DFT results

* reaction Si2H6* → 2 SiH3* on Si-terminated tetragonal MoSi2(112) precovered with 6.5 Br per nm², A = 1.24 nm²: r²SCAN+rVV10//rev-vdW-DF2 (remark: the same calculation in rev-vdW-DF2 missed its lab check on clean surfaces' barriers; the surface itself rearranges; the layer rearranges into a higher form than its reference, and a lower one may exist; the layer has a lower arrangement that the search missed; DFT didn't follow the whole path) reverse activation energy relative to the separately adsorbed products 1.70 eV
* clean (110) surface of In0.5Ga0.5As, F atom (in F3S, which has no bond to the surface; bonded to S; F-S 1.57 Å; one of 2 alike) of reacted SF6 (split into F3S (with no bond to the surface), F (on In), F (on As) and F (on Ga)), surface concentration Γ = 0.69 nm⁻²: HSE06 ΔSCF on r²SCAN+rVV10 geometries (remark: its lab check passed, but had no case like this; the alloy is an ordered stand-in; other products may be lower; less sure, as electrons probably drifted into a level that the hole pulls down; a charge-transfer final state, so the main line may lie higher) F 1s core ionization energy (relative to the vacuum level of the surface with no adsorbate, calibrated using one experimental peak) 693.08 eV
* reaction Ir(acac)(CO)2* + H* → Ir(CO)2* + Hacac* on Ir(100), Hacac: acetylacetone (enol), acac: acetylacetonate: rev-vdW-DF2 (remark: this method missed its lab check; the saddle is only one stage's, and another may be higher; DFT didn't follow the whole path) reaction barrier referenced to the separately adsorbed reactants 0.91 eV
* interstitial Sn in amorphous Mo2C, relaxation started from the biggest holes in the network, averaged over sites: r2SCAN (remark: a learned potential made the glass) Bader effective charge of Sn at the easiest hop's saddle, positive for electron loss 0.11 e, volume enclosed by the zero-flux surfaces around Sn at the lowest-barrier hop's saddle point 18.0 Å^3, Sn magmom at the transition state of the easiest hop 0 Bohr magnetons, closest-atom distance from Sn at the transition state of the lowest-barrier diffusion hop 2.43 Å